First-principles data

According to hybrid DFT (HSE06), the (11-20) surface of Sc4ZnC2Bi (P-6m2) (5.0 Å film) has a WF of 3.34 eV.

At the TM level, the (110) face of cubic SrCaPtAu (F4̄3m, #216) (7.6 Å film) shows a WF of 2.86 eV.

At the MACE-MPA-0 (machine-learned potential) level, Cr substituting for Nb (site 1 of 3) in Nb3MoAl2C2 (P3m1) (1 in 12) shows a ΔE_sub of 1.18 eV.

According to HSE06+D3(BJ), rhombohedral Zr₃NbTe₈ (R3̄m, #166) has a N(E) within ~0.4 eV of EF of 0.341 states/eV per atom.

According to hybrid DFT (HSE06), a neutral germanium vacancy (V_Ge) in rhombohedral CuGeAsTe (R3m, #160) (28-atom cell, from the pure elements) (remark: doubtful: it includes the strain energy of another functional's geometry) has a formation enthalpy of 1.63 eV.

According to DFT (r2SCAN), a neutral Ni vacancy (12-fold site) in CeNi9Si2 (I41/amd) (24-atom cell) has a mean outward NN displacement Δr around the defect of -0.002 Å and a largest atomic shift in the host crystal of 0.034 Å.

According to PET-OMat-S (machine-learned potential), the (001) surface of Zr2Pd2Au (Cmcm) (7.3 Å film) has a surface energy σ of 1.34 J m-2.

According to DFT (r2SCAN), the (010) surface of CaO2 (C2/c) (7.1 Å film) has an E_vac − E_CBM of 1.23 eV.